DFT results

Q: What does r2SCAN+U+rVV10 fit to orders, Monte Carlo give for ZnNiO2 [P4/mmm, #123]?
A: The Néel temperature by the fit to orders is 309 K.